## amorphous Ga2O3 network, reaction Ga-O + HF → Ga-F + H-O of one molecule with one Ga-O bond, at one 1.9 Å bond picked as typical, with the attacked Ga bonded to 4 O, and the leaving O to 3 Ga at angles of 101° and 137° to the bond, in the product
r²SCAN+rVV10 results
remark: a learned potential made the glass; other bonds change too; the molecule falls apart with no barrier
distance from the attacked Ga to the leaving O: 3.18 Å
distance from the attacked Ga to the molecule's F: 2.05 Å
distance from the molecule's F to the transferred H: 2.23 Å
distance from the leaving O to the transferred H: 1.00 Å

## amorphous InGaZnO4 network, reaction Ga-O + H2O → Ga-OH + H-O of one molecule with one Ga-O bond, at one 1.87 Å bond picked as typical, with the attacked Ga bonded to 5 O, and the leaving O to 1 Ga, 2 Zn and 1 In at angles of 103°, 106° and 131° to the bond, at the transition state
r²SCAN+rVV10 results
remark: a learned potential made the glass; other bonds change too; the attacked bond doesn't fully break
distance from the attacked Ga to the leaving O: 1.96 Å
distance from the attacked Ga to the molecule's O: 2.46 Å
distance from the molecule's O to the transferred H: 1.47 Å
distance from the leaving O to the transferred H: 1.02 Å